Q: What does r2SCAN+rVV10 give for antipolar Pbca-ZrO2 with 6.25% of the host cations replaced by titanium (εxx = εyy = 0% referred to the polar phase's (001) plane, this phase's own lowest-energy orientation, one SQS realization, Zr30Ti2O64)?
A: The mean Bader charge of Ti is 2.36 e, the mean Bader charge of Zr is 2.69 e and the mean Bader charge of O is -1.33 e.

Q: What does r2SCAN+rVV10 give for polar orthorhombic (Pca21) Hf0.5Zr0.5O2 with Ti on 6.25% of the cation sites ((001) film at 0% biaxial strain, one quasi-random Hf15Zr15Ti2O64 cell)?
A: The mean Bader charge of Ti is 2.36 e, the mean Bader charge of Hf is 2.73 e, the mean Bader charge of Zr is 2.69 e and the mean Bader charge of O is -1.34 e.

Q: What does r2SCAN+rVV10 give for monoclinic (P21/c) HfO2 with Ti on 6.25% of the cation sites (clamped to the polar phase's (111) plane at 0% biaxial strain, in its own lowest orientation, one quasi-random Hf30Ti2O64 cell) (remark: the monoclinic phase is strongly distorted)?
A: The mean Bader charge of Ti is 2.36 e, the mean Bader charge of Hf is 2.73 e and the mean Bader charge of O is -1.35 e.

Task: estimate the r2SCAN+rVV10 result for the nonpolar orthorhombic Pbcn polymorph of Hf0.5Zr0.5O2 at an Ti cation fraction of 9.38% (zero stress, one Zr15Hf14Ti3O64 special quasirandom structure (SQS)).
Answer: mean Bader charge of Ti 2.38 e, mean Bader charge of Hf 2.73 e, mean Bader charge of Zr 2.70 e and mean Bader charge of O -1.34 e